| Compound | Symmetry | System | Functional | Remark | Result |
|---|---|---|---|---|---|
| reaction of SiH(CH<sub>3</sub>)<sub>3</sub> with CH<sub>3</sub>CH<sub>2</sub>OH to form SiH(CH<sub>3</sub>)<sub>2</sub>(OCH<sub>2</sub>CH<sub>3</sub>) and CH<sub>4</sub> in the gas phase | - | - | ωB97X-D3(BJ) | - | reaction entropy ΔS<sub>r</sub> (298 K, 1 bar) -14.2 J/(mol K); ΔZPE of reaction -2.6 kJ mol⁻¹ |
| gas-phase dissociative ionization e⁻ + InMe(OtBu) → InMe⁺ + OtBu + 2 e⁻ | - | - | CCSD(T)//ωB97X-D3(BJ) | not checked against measurements | thermochemical threshold at 0 K 9.43 eV |
| rutile SnO<sub>2</sub> | - | defect pair of Zn at the Sn position and Zn at the Sn position, charge -3, spin 1/2, about Cs symmetry, nucleus: Sn with 6 O at 2.05 to 2.07 Å, 4.81 Å from the atom with the most spin, mean of 2 alike | r²SCAN on HSE06 geometries | - | atomic spin population (Voronoi partitioning) 0.000 electrons |
| aqueous In-As scission with OH⁻ as the etching species (In(OH)<sub>2</sub>(H<sub>2</sub>O)-AsH<sub>2</sub> cluster for InAs) | - | 2 additional explicit water molecules, 1 M etchant, hydrolysis | ωB97M-V/SMD//B3LYP-D4 | this method missed its lab check; includes the metal's uptake of water; the metal may hold too few waters | complexation free energy at 25 °C (reactant complex minus separated reactants) -44.2 kJ mol⁻¹; G(INT) − G(separated reactants), bond broken, no new non-aqua group on the metal, 25 °C 53.7 kJ mol⁻¹; Gibbs free energy of the second transition state (H transfer) relative to the separated reactants at 25 °C 67.5 kJ mol⁻¹; free energy of the product complex with respect to the isolated reactants at 25 °C 0.7 kJ mol⁻¹ |
| TiN(111), with a full layer of NH in the places of the next N | - | S atom (in F4S, which has no bond to the surface; bonded to 4 F) of reacted SF6 (split into F4S (with no bond to the surface) and 2 × F (on Ti)), coverage 1.08 per nm² | r²SCAN on r²SCAN+rVV10 geometries | an idealized termination; other products may be lower; a charge-transfer final state, so the main line may lie higher | atoms-in-molecules (AIM) charge on S with the core vacancy present and its charge counted 1.87 e; extra electrons in the adsorbate's Bader volumes with the core hole relative to the ground state (overestimate of charge transfer) 1.02 |
| non-crystalline Ga-Zn oxide of metal composition Ga:Zn = 1:2 | - | O atom (bonded to 2 Ga and 2 Zn; 3.05 Å from the defect) at an O vacancy (charge 0; the missing O was bonded to 1 Ga and 2 Zn; nearest metals Ga at 1.5 Å, Zn at 1.5 Å, Zn at 2.1 Å, Ga at 3.2 Å and Zn at 3.4 Å) | LAK on r²SCAN geometries | such values missed their lab check; a learned potential made the glass; the sign means little, as η is near 1 | ¹⁷O quadrupolar coupling constant C_Q -4.20 MHz |
| amorphous In-Ga-Zn oxide (In:Ga:Zn = 3:1:2) | - | O atom (neighbours In at 2.12 Å (which has 5 O), Zn at 2.15 Å (4 O), In at 2.17 Å (6 O), In at 2.29 Å (6 O)), defect-free, quenched sample 6, 1 eV broadening, energy scale calibrated to ZnO's measured peak | LAK with a full core hole on r²SCAN geometries | not checked against measurements; a learned potential made the glass | O K-edge absorption cross section at the 1st of 2 peaks 1.07 Mb; peak absorption cross section at the oxygen K edge (2nd peak out of 2) 0.66 Mb |
| Al<sub>3</sub>Nb | I4/mmm | Cd at the Al position, most stable of the symmetry-inequivalent sites | optB86b-vdW on r²SCAN geometries | not checked against measurements | defect formation energy of dissolved Cd, chemical potentials fixed by bulk Cd and bulk Al 1.11 eV |
| O vacancy near the interface of SiO<sub>2</sub> on Si<sub>0.75</sub>Ge<sub>0.25</sub>(001) at the in-plane lattice constant of Si | - | 2.0 Å into the amorphous SiO2 from interface 1, total charge 0, reaction: Si-Si + NH3 → Si-NH2 + H-Si | HSE06 | one path at one site in one model; an end point may not be fully relaxed; the path dips below its end; not checked against measurements | final-state energy relative to the isolated neutral site and gas-phase NH<sub>3</sub> 0.07 eV |
| rhombohedral TiBaO<sub>3</sub> | - | Ag at the Ba position, Δμ<sub>i</sub> = 0 for all elements, relative to the elemental phases | rev-vdW-DF2 with HSE06 band edges | not checked against measurements | formation energy (E<sub>F</sub> = E<sub>g</sub>/2) 6.96 eV; ground-state defect charge for E<sub>F</sub> − E<sub>V</sub> = E<sub>g</sub>/2 -1 e |
| pristine Ir(111) slab | - | band of the symmetric Si-F stretch of F bonded to Si (one mode per cell) at the reacting site before the step F* + SiF3* → SiF4 (earlier: SiF4 dissociates at its bond to F), 1.0 nm² per periodic cell | PBEsol | not checked against measurements | IR intensity per cell with the field normal to the surface 79 km/mol |
| Al-doped m-ZrO<sub>2</sub> (P21/c), 12.5 cat% Al, with 3.12% compensating O vacancies | - | on a (001) polar-phase template at -2% epitaxial strain, in its own energetically favored orientation, one Zr<sub>28</sub>Al<sub>4</sub>O<sub>62</sub> quasirandom configuration | r²SCAN+rVV10 | not checked against measurements | minimum pseudocubic lattice parameter 4.926 Å; intermediate pseudocubic lattice parameter 5.138 Å; max(a<sub>pc</sub>, b<sub>pc</sub>, c<sub>pc</sub>) 5.303 Å |
| clean GaN(10-10) | - | band of the Mo-O stretch of O bonded to Ga and Mo (one mode per cell) at the reacting site after the step MoO2Cl2 → MoO2Cl* + Cl*, 1.0 nm² per periodic cell | rev-vdW-DF2 | the product may have lower forms | average length of the stretching bonds 1.793 Å |
| hexagonal 2H-MoSe<sub>2</sub> (P63/mmc) with Mo sites 4.17% occupied by Re (6.7×10²⁰ dopants/cm³) | - | layered bulk crystal, periodic neutral dopants, pristine r2SCAN+rVV10 cell, no SOC | r²SCAN on r²SCAN+rVV10 geometries | not checked against measurements | calculated host bandgap before doping 0.998 eV |
| hydroxylated m-HfO<sub>2</sub>(-111) with terminal and bridging OH coverages of 2.3 and 2.3 nm⁻² | - | surface Hf atom (bonded to 6 O, and to Cl of the adsorbate; 2.0 Å below the adsorbate-free surface's top heavy atom; one of 3 alike) beside the adsorbed product of the step O-H* + WCl5 → O-WCl4* + HCl, surface coverage 0.76 nm⁻² | HSE06 ΔSCF on r²SCAN+rVV10 geometries | its lab check passed, but had no case like this; the product may have lower forms; less sure for a transition metal in a compound | Hf 4f7/2 binding energy shift relative to the substrate peak 0.32 eV |
| trivalent carbon defect bonded to three silicon atoms near the interface of SiO<sub>2</sub> on the polar faces of 4H-SiC | - | 0.8 Å into the 4H-SiC from interface 2, the C face, (000-1), of 4H-SiC against SiO2, total charge 0, reaction: C• + H2S → C-SH + H | HISS | one path at one site in one model; the bonds that change differ from those named; the end is hardly a minimum; not checked against measurements | final-state energy relative to the isolated neutral dangling bond and gas-phase H<sub>2</sub>S 2.71 eV |
| β-Si3N4(0001) with 6.0 NH2 and 6.0 NH per nm² | - | C atom (in a molecule with no bond to the surface; bonded to 2 H, C and Si) of intact adsorbed (3-aminopropyl)triethoxysilane, coverage 0.67 per nm² | HSE06 ΔSCF on r²SCAN+rVV10 geometries | its lab check passed, but had no case like this | binding energy E<sub>b</sub> of the carbon 1s level with respect to the vacuum level of the surface without adsorbates (calibrated to one measured line) 288.84 eV |
| hydroxylated alpha-Al<sub>2</sub>O<sub>3</sub>(0001) (15.3 bridging OH/nm²) | - | one impact of a neutral 50 eV Ar atom, θ<sub>i</sub> = 0°, b = 1.44 Å from H at +0.8 Å and 0.95 Å from O at 0 Å relative to the top, T<sub>slab</sub> = 0 K | r²SCAN | not checked against measurements; a longer run might end differently; one trajectory, not a mean | net energy change of the relaxed slab plus any departed species at rest, relative to the pristine slab and the free projectile 4.09 eV |
| amorphous In-Ga-Zn oxide (In:Ga:Zn = 2:3:1) | - | O atom (bonded to 1 In and 2 Ga; 3.82 Å from the defect) at interstitial H (charge -1; as H on metal; nearest metals Ga at 1.9 Å, Ga at 2.0 Å, In at 2.0 Å, Zn at 2.6 Å and In at 3.3 Å) | r²SCAN | such values missed their lab check; a learned potential made the glass; usually not the lowest form at this charge | ¹⁷O quadrupolar coupling constant C_Q 3.92 MHz; η<sub>Q</sub> 0.55 |
| amorphous multicomponent oxide with In, Ga and Zn cations in a mole ratio of 3:2:1 | - | Zn atom (with a share of the trapped electrons; neighbours O at 2.02, 2.06 and 2.10 Å; nearest metal Ga at 2.71 Å; 1.48 Å from the defect) at an O vacancy (charge 0; the missing O was bonded to 2 In, 1 Ga and 1 Zn; nearest metals Zn at 1.5 Å, Ga at 1.7 Å, In at 2.2 Å, In at 2.7 Å and In at 3.2 Å) | r²SCAN | a learned potential made the glass | defect-induced increase in the s-electron population of the atom's sphere 0.06 |
| polar orthorhombic (Pca21) Hf0.5Zr0.5O2 with Ba on 6.25% of the cation sites and compensating vacancies on 3.12% of the O sites | - | (111) film at 0% biaxial strain, one quasi-random Hf15Zr15Ba2O62 cell | r²SCAN | not checked against measurements | orientationally averaged static dielectric constant, clamped cell 24.4; through-thickness static dielectric constant at fixed strain 25.0; ⟨ε<sub>∞</sub>⟩ 4.80; static k value along the long a-axis at fixed strain 22.0; clamped static relative permittivity along b 24.4; static relative permittivity ε<sub>r</sub> along the polar c-axis at constant strain 26.7 |
| anatase (TiO<sub>2</sub>) | - | defect pair of an O vacancy defect and H at an interstitial site, charge state +1, C_2v symmetry | RPBE at r²SCAN's lattice | the H fills the vacancy | average H–Ti bond length (3 bonds of the defect H, 72-site supercell, single k-point) 2.027 Å |
| Mg in place of Ga at the 180° domain wall on (11-20) in wurtzite GaN | - | the armchair inversion boundary, charge -1, one defect per 114 Å² of wall | r²SCAN+rVV10 | - | shortest bond length of Mg at its most favorable position at the domain wall 1.99 Å; net Bader charge of Mg at its preferred position at the wall 1.70 e; shortest bond length of Mg in the energetically favored domain 2.03 Å; AIM charge of Mg (Bader partitioning) in the domain of lowest energy 1.69 e |
| gas-phase dissociation YCp2Br⁻ → YCp2⁻ + Br | - | - | ωB97M-V//ωB97X-D3(BJ) | not checked against measurements; spin-contaminated | dissociation energy at 0 K 5.10 eV |
| reaction Co(EtCp)2(g) + 5 HCHO(g) → Co(s) + 2 cyclo[C(CHCH3)CHCHCHCH](g) + 5 CO(g) + 6 H2(g) | - | - | ωB97M-V with measured sublimation enthalpies | this method missed its lab check | ΔH<sub>rxn</sub>(298 K) 1.73 eV |
| CH<sub>3</sub>CCHC(CH<sub>3</sub>)O* → CH<sub>3</sub>CCHCCH<sub>3</sub>* + O* step on the (101) face of Al/Cu-terminated θ-CuAl<sub>2</sub> | - | - | RPBE//rev-vdW-DF2 | not checked against measurements; the surface itself rearranges | ΔE of reaction with adsorbates at infinite separation -1.07 eV |
| amorphous In-Zn oxide (In:Zn = 2:1) | - | O atom (bonded to 2 In and 2 Zn; 3.44 Å from the defect) at an O vacancy holding one H (charge +1; as H on metal; the missing O was bonded to 3 In; nearest metals In at 2.1 Å, In at 2.2 Å, In at 2.5 Å, Zn at 3.1 Å and Zn at 3.1 Å) | LAK on r²SCAN geometries | such values missed their lab check; a learned potential made the glass; the sign means little, as η is near 1 | ¹⁷O quadrupolar coupling constant C_Q -1.72 MHz |
| t-Hf<sub>0.5</sub>Zr<sub>0.5</sub>O<sub>2</sub>:Al (P42/nmc) with 12.5% Al on the cation sublattice and 3.12% charge-compensating V_O on the O sublattice | - | on a (001) polar-phase template at +2% epitaxial strain, in its own energetically favored orientation, one Hf<sub>14</sub>Zr<sub>14</sub>Al<sub>4</sub>O<sub>62</sub> quasirandom configuration | PBEsol | the same calculation in r2SCAN+rVV10 missed its lab check; the tetragonal cell is distorted, and is tetragonal only on average | relative phase energy with the monoclinic film taken as zero 51.3 meV per formula unit |
| rs-MgO (16-f.u. supercell, 4 Mg replaced with Be) | - | one SQS cell, (111) epitaxial film in-plane matched to NbN, P1 symmetry, pseudocubic axes with a ≤ b ≤ c | PBEsol | not checked against measurements; the rock-salt cell is probably only metastable; the rock-salt cell is far from its ideal form; for one orientation of the dopants; the film keeps a shear from its dopants' order; includes local shifts around the defects | ionic polarization P<sub>ion</sub> (nominal charges) 26.0 μC/cm² |
| amorphous SiO<sub>2</sub> after drying, with 1.4 free OH/nm² and exposed, strained Si centers | - | Hf atom (bonded to 2 H and 12 C) of intact adsorbed HfCp2Me2, surface coverage 0.69 nm⁻² | r²SCAN+rVV10 | one small patch, and a learned potential made the glass; the surface is metastable, as it has a lower form; partly dissociated, with a bond stretched by over 18%; at best metastable, as a reacted form is lower | minimum bond distance r<sub>min</sub>(Hf–H) 2.16 Å; largest bond length d(Hf–H) 2.31 Å; minimum bond distance r<sub>min</sub>(Hf–C) 2.24 Å; largest bond length d(Hf–C) 2.52 Å; vertical distance above the highest heavy atom of the adsorbate-free surface 2.3 Å |
| antipolar orthorhombic (Pbca) Hf0.5Zr0.5O2 with Y on 3.12% of the cation sites and P on 3.12% of the cation sites | - | stress-free, one quasi-random Hf15Zr15YPO64 cell | LDA | not checked against measurements | minimum pseudocubic lattice parameter 4.973 Å; intermediate pseudocubic lattice parameter 5.040 Å; max(a<sub>pc</sub>, b<sub>pc</sub>, c<sub>pc</sub>) 5.211 Å |
| wurtzite GaN with 2.08% of the anions replaced by P | - | Ga<sub>48</sub>PN<sub>47</sub> periodic cell, no epitaxial constraint, relaxed lattice, free of domain walls | r²SCAN+rVV10 | - | clamped-ion e33 -0.87 C m⁻²; relaxed-ion minus clamped-ion piezoelectric constant e33 1.62 C m⁻²; frozen-ion elastic constant C33 457 GPa |